Calculated properties

With LDA, we obtain for Ti3Sn (Pm-3m) (remark: doubtful: it includes the strain energy of another functional's geometry) a formation energy of -0.29 eV per atom.

Calculations on As1 Lu1 N1 Sc1 (P2₁/m) (m/n superlattice, m = 2, n = 2) with PBEsol yield a formation energy of -1.51 eV per atom.

With r2SCAN, we obtain for CsKNb2N4 (F-43m) (remark: doubtful) a hole mass (harmonic mean over directions) of 0.510 m_e.

With r2SCAN, we obtain for Al2 Co3 Fe1 (P4/mmm) a density of states within about 0.4 eV of the Fermi level of 0.277 states/eV per atom, a spin polarisation near the Fermi level of 19.56 % and a largest spin moment on one atom of 2.962 μB.